First-principles data

r2SCAN gives an O atom (neighbours Ga at 1.83 Å (which has 5 O), Ga at 1.86 Å (4 O), Ga at 1.92 Å (4 O); 2.37 Å from the defect) at an O vacancy holding one H (charge -1; as H on metal; the missing O was bonded to 2 Ga and 1 Zn; nearest metals Ga at 1.4 Å, Ga at 1.8 Å, Zn at 2.8 Å, Ga at 3.2 Å and Ga at 3.3 Å) in amorphous gallium zinc oxide with an atomic Ga:Zn ratio of 5:1 (remark: not checked against measurements; a learned potential made the glass; metals trap two of the electrons; without the cell's charged background, about 0.2 eV higher per unit of positive charge; with the core hole its sign may differ) an initial-state chemical shift of the O 1s binding energy from its mean in the defect-free film of -0.29 eV and an O 1s binding energy shift in the initial-state approximation, relative to the same atom without the defect of -1.23 eV.
LAK on r2SCAN geometries predicts that an O atom (bonded to 1 In and 2 Ga; 3.64 Å from the defect) at an O vacancy holding two H (charge +2; as one H on metal and a hydroxyl; the missing O was bonded to 3 Ga; nearest metals Ga at 1.8 Å, Ga at 2.1 Å, Ga at 2.1 Å, Ga at 3.1 Å and Ga at 3.6 Å) in amorphous In-Ga oxide (In:Ga = 1:5) (remark: such values missed their lab check; a learned potential made the glass) has a ¹⁷O quadrupole coupling constant (C_Q) of 5.42 MHz.
r2SCAN on r2SCAN+rVV10 geometries predicts that a (-201) slab in vacuum with 6 cation layers cleaved from bulk θ-Al2O3 (space group C2/m) (Miller indices referred to a 11.8 × 2.9 × 5.6 Å cell, 2×1 surface cell, 2 H2O adsorbed per 41 Å² cell on each surface) (remark: not checked against measurements) has a 0 K formation energy E_f relative to bulk corundum (R-3c) and H2O(g) of 35.6 meV per cation and an E(parent) − E(α, corundum, R-3c) of 54.6 meV per cation.
DD-r2SCAN gives an As-on-B antisite defect paired with a B vacancy in cubic boron arsenide (charge-state-specific ground-state geometry) (remark: not checked against measurements) a relaxation volume of the defect with charge -1, electron chemical potential at the VBM of 12.7 Å³, a V_rel (q = -1, E_F = CBM) of 13.7 Å³, a lowest (most negative or least positive) strain derivative of the formation energy among defect orientations, (001) biaxial tension, charge state -1, Fermi level at the valence band maximum of -184 meV/%, an upper bound over defect orientations of the formation energy change per unit tensile biaxial strain in the (001) plane, charge -1, Fermi level at VBM of -162 meV/%, a strain sensitivity of the defect formation energy under [110] uniaxial tensile stress, signed minimum over orientations (q = -1, Fermi level at VBM) of -118 meV/% and a max. dE_f/dε over orientations (uniaxial stress ∥ [110], tensile ε > 0, q = -1, E_F = E_VBM) of -63 meV/%.
r2SCAN+rVV10 gives layered hexagonal (held flat) AlN with Ca on 16.7% of the cation sites and Ti on 16.7% of the cation sites (clamped to the wurtzite phase's (0001) plane at -3% biaxial strain, one quasi-random Al32Ca8Ti8N48 cell) a mean Al charge state from Bader partitioning, positive for electron loss of 2.47 e, a mean Ca charge state from Bader partitioning, positive for electron loss of 1.41 e, a mean Ti charge state from Bader partitioning, positive for electron loss of 2.03 e and a mean N charge state from Bader partitioning, positive for electron loss of -2.22 e.
r2SCAN molecular dynamics gives one impact of a neutral 35 eV Ar atom on half-monolayer O on Mo(110), (2×1) structure with O in threefold-coordinated hollow sites (impact along the surface normal, aimed at 0.1 Å from the centre of the broadest gap between the top-lying atoms, b = 1.57 Å relative to Mo 0.1 Å below the top and b = 1.60 Å relative to Mo 0.1 Å below the top, slab at 0 K, depths from the host's highest atom, sign negative above it) (remark: one trajectory, not a mean) a total kinetic energy of the slab atoms after 200.4 fs of 17.07 eV and a total kinetic energy of the slab atoms after 368.4 fs of 6.84 eV.
PBEsol predicts that the band of the symmetric Ru-F stretch of F bonded to three Ru (3 modes per cell) at the reacting site after the step WF4* → WF3* + F* (earlier: WF6 dissociates at its bond to F, then the fragment gives F to the face) on bare Ru(0001) (1.0 nm² cell) (remark: the product may have lower forms) has a mean bond length ⟨r⟩ of the stretching bonds of 2.228 Å.
PBEsol predicts that the band of the Si-O stretch of OH bonded to Hf and Si (one mode per cell) at the reacting site after the step O-Hf(OMe)3* + H2O → O-Hf(OH)(OMe)2* + MeOH (earlier: Hf(OMe)4 monomer binds at O-H and loses OMe as MeOH) on α-cristobalite SiO2(101) surface with 4.9 single silanol groups per nm² (1.6 nm² surface cell) (remark: the product may have lower forms) has a mean bond length ⟨r⟩ of the stretching bonds of 1.676 Å.
r2SCAN-D4//rev-vdW-DF2 predicts that the sublimation 1/2 Ga2(C6H14NO)2(Me)4(s) → GaC8H20NO(g) (C6H14NO has SMILES CC(C)N([O-])C(C)C) (molecular crystal, P-1, Z = 1 per primitive cell, hypothetical packing taken from the Al analogue) (remark: the same calculation in rev-vdW-DF2 missed its lab check on differences between like compounds) has an electronic energy change on sublimation (no vibrational terms) of 139.2 kJ/mol and a molar enthalpy of sublimation at T = 298 K of 132.7 kJ/mol.
PBEsol on r2SCAN geometries predicts that vacancy-assisted Bi migration in Nb4N3 in I4/mmm (substitutional on the Nb site, paired with V_Nb) (remark: not checked against measurements; the host rearranges differently round the pair and the lone vacancy) has a solute–vacancy binding energy (positive = attractive) of 2.04 eV.
r2SCAN+rVV10 predicts that the reaction In-O + HF → In-F + H-O of one molecule with one In-O bond in InGaZnO4 (amorphous) (one 2.12 Å bond, chosen for its low-lying saddle point, between the attacked In (bonded to 6 O) and the leaving O (bonded to 1 Zn and 2 In, at 116° and 138° to the bond)) (remark: a learned potential made the glass; other bonds change too; the molecule falls apart with no barrier; the attacked bond doesn't fully break) has a ΔE_ZPE for the reaction (starting from the free gas and the empty glass) of 0.11 eV.
r2SCAN+rVV10 predicts that monoclinic (P21/c) ZrO2 with Sc on 12.5% of the cation sites and compensating vacancies on 3.12% of the O sites (clamped to the polar phase's (001) plane at +2% biaxial strain, in its own lowest orientation, one quasi-random Zr28Sc4O62 cell) has a mean Sc charge state from Bader partitioning, positive for electron loss of 2.11 e, a mean Zr charge state from Bader partitioning, positive for electron loss of 2.68 e and a mean O charge state from Bader partitioning, positive for electron loss of -1.34 e.